First-principles data

Formula  Symmetry  Case  Method  Remark  Result
CdI2-type VI2  -  +1.5% axial strain in the [1-100] direction  DFT-LDA  -  frequency of the lowest Γ-point optical mode (negative values denote imaginary frequencies) 96.37 cm⁻¹
orthorhombic Al3NP2  No. 44  P = 15 GPa  vdW-DF2  -  average volume per atom 15.4 Å3/atom
MoWSe6  P4/n  -  MS0  -  hole conductivity effective mass (directional harmonic mean) 1.874 m_0
rhombohedral GaAlB3N5  No. 160  -  GGA-PBEsol  -  static dielectric constant κ 9.6
trigonal In6P3BiSb2  No. 156  -  GGA-PBEsol  -  average volume per atom 30.3 Å3/atom
triclinic Ga2SeS3  No. 1  -  MS0  doubtful: it includes the strain energy of another functional's geometry  excess enthalpy over a mechanical mixture of P1 GaSe2 and P1 GaS2 -11.89 meV per atom
tetragonal Sc3Pt2Ga  No. 123  -  vdW-DF-C09  -  ΔH_f -1.08 eV/atom
rhombohedral ZrSi5C6  No. 146  -  GGA-PBEsol  -  Debye temperature derived from elastic moduli 854.2 K
rhombohedral Sr4N2HBr  No. 166  -  GGA-PBEsol  -  bulk modulus K 47 GPa
tetragonal Sc2PtAg  No. 123  -  HSEsol+SOC  doubtful  density of states within about 0.2 eV of the Fermi energy 0.473 states/eV per atom
tetragonal Fr2GeCl4  No. 139  -  r2SCAN meta-GGA  -  average volume per atom 35.2 Å3/atom
tetragonal Na2ScGaS4  No. 82  -  GGA-PBEsol  -  static dielectric constant κ 8.5